Calculations on a Mg-on-In substitution (Mg<sub>In</sub>) (site 1 of 3) in Al<sub>3</sub>GaIn<sub>3</sub>P<sub>7</sub> (space group R3m, no. 160) (1/9 substitution) with MACE-MPA-0 (machine-learned potential) yield a substitution energy of -0.52 eV.
With PBEsol, we obtain for a Rh-on-Co substitution (Rh<sub>Co</sub>) in L12 Co<sub>3</sub>Ti (1/24 substitution) a lattice constant a of 3.542 Å, a mean distance from the doped site to its 12 nearest neighbours of 2.545 Å and a change in volume per atom of 1.176 %.
With PET-OMAD-S (machine-learned potential), we obtain for the (100) face of ordered Cd<sub>0.2</sub>Zn<sub>0.8</sub>S (space group Imm2, no. 44) (t<sub>film</sub> = 7.7 Å) a surface energy of 0.46 J/m².
With HISS, we obtain for a neutral Sb vacancy defect (v<sub>Sb</sub>) in InPd<sub>6</sub>Sb (space group P4/mmm, no. 123) (supercell of 32 atoms) a density of states within about 0.4 eV of the Fermi level of 0.381 states/eV per atom.
Calculations on a neutral La vacancy defect (v<sub>La</sub>) (next to 2 Ge and 1 In) in GeInLa<sub>4</sub> (space group P2<sub>1</sub>/m, no. 11) (supercell of 24 atoms) with vdW-DF2 yield a density of states within about 0.4 eV of the Fermi level of 1.183 states/eV per atom.
With HSE06, we obtain for a neutral Hf vacancy defect (v<sub>Hf</sub>) (3-fold site) in GaHf<sub>4</sub>N<sub>2</sub> (space group P2<sub>1</sub>/m, no. 11) (supercell size: 28 atoms, reference: pure elements) (remark: doubtful: it includes the strain energy of another functional's geometry) a defect formation energy of 2.14 eV.
With r²SCAN, we obtain for a Sc-on-Mg substitution (Sc<sub>Mg</sub>) in Mg<sub>2</sub>O<sub>4</sub>Si (space group Fd-3m, no. 227) (1/8 substitution) a calculated widest gap near the Fermi level of 4.424 eV and a calculated gap between filled and empty levels of 0.583 eV. In the lab, undoped Mg2O4Si (forsterite, Pnma) shows a band gap of 8.7 eV (300 K, normal-incidence specular reflectance).
Calculations on a neutral Al-on-As antisite in Al4P2AsSb (space group I-4) (40-atom cell, from the pure elements) with r²SCAN yield a defect formation energy of 3.84 eV.
Calculations on Ni<sub>4</sub>O<sub>8</sub>Zn (space group R-3m, no. 166) with PBEsol+DMFT (remark: not the ground state) yield a largest lasting moment of a d shell in the paramagnet of 1.798 μB and a largest instantaneous moment of a d shell of 1.859 μB.
With PBEsol, we obtain for Sc2CoAl3 (space group P63/mmc) a volume of 16.2 Å³ per atom.
Calculations on Ba<sub>2</sub>Br<sub>2</sub>HgO<sub>2</sub> (space group C2/m, no. 12) with r²SCAN yield an energy of formation of -2.25 eV per atom.
Calculations on a Cd-on-Sc substitution (Cd<sub>Sc</sub>) in thortveitite-type Ge<sub>2</sub>O<sub>7</sub>Sc<sub>2</sub> (1/6 substitution) with HSE06 yield a calculated widest gap near the Fermi level of 4.973 eV, a calculated gap between filled and empty levels of 0.514 eV, a net spin moment of the cell of 1 μB and a largest spin moment on one atom of 0.196 μB.
With LDA, we obtain for Hf4MoC3N2 (space group R-3m) a density of states within about 0.4 eV of the Fermi level of 0.257 states/eV per atom.
Calculations on a Ni-on-Pt substitution (Ni<sub>Pt</sub>) in PtRu (space group P4/nmm, no. 129) (1/16 substitution) with vdW-DF3-opt2 yield a density of states within about 0.4 eV of the Fermi level of 0.959 states/eV per atom.
With PBEsol, we obtain for a Co-on-Li substitution (Co<sub>Li</sub>) in AlH<sub>6</sub>K<sub>2</sub>Li (space group Fm-3m, no. 225) (1/4 substitution) a net spin moment of the cell of 2 μB and a largest spin moment on one atom of 1.626 μB.
With rVV10, we obtain for a 2D sheet of Se<sub>8</sub>Sn<sub>2</sub>TaZr (space group P2/m, no. 10) (1 monolayer) a cleavage energy of 0.38 J/m².
With N12-SX, we obtain for the (010) face of Hg<sub>2</sub>Se<sub>3</sub>Te<sub>2</sub>Zn<sub>3</sub> (space group Cm, no. 8) (t<sub>film</sub> = 6.3 Å) an ionization potential of 5.63 eV.
Calculations on the (101) face of CuNi<sub>2</sub> (space group I4<sub>1</sub>/amd, no. 141) (t<sub>film</sub> = 10.3 Å) with vdW-DF2 yield a net moment of 0.33 μB per atom.
With HSE06, we obtain for Al8SiCN4S2 (space group Amm2) (remark: doubtful: it includes the strain energy of another functional's geometry) an energy of mixing from Al4CN2S and Al4SiN2S in the I-42m structure of 33.69 meV/atom.
Calculations on a neutral La-on-Pt antisite in CaLaPt2Ni6B2 (space group P6/mmm) (36-atom cell) with HSEsol yield a density of states within about 0.4 eV of the Fermi level of 0.292 states/eV per atom.
With r²SCAN, we obtain for a neutral Au vacancy defect (v<sub>Au</sub>) (site 1 of 7) in Ag<sub>3</sub>Au<sub>13</sub> (space group Amm2, no. 38) (supercell of 32 atoms) a mean outward shift of the defect site's first shell of neighbours of -0.057 Å and a largest shift of a host atom of 0.080 Å.
With HSE06, we obtain for a Ge-on-Si substitution (Ge<sub>Si</sub>) in A15 Nb<sub>3</sub>Si (1/8 substitution) a substitution energy of 0.20 eV.
With HISS, we obtain for a neutral native Al interstitial (Al<sub>i</sub>) in Al<sub>4</sub>CuIr<sub>3</sub>La<sub>2</sub> (space group C222, no. 21) (supercell of 30 atoms) a density of states within about 0.4 eV of the Fermi level of 0.460 states/eV per atom.
With r²SCAN, we obtain for a neutral Ni vacancy defect (v<sub>Ni</sub>) in HfNiP (space group Pnma, no. 62) (supercell size: 24 atoms, reference: pure elements) a defect formation energy of 0.88 eV.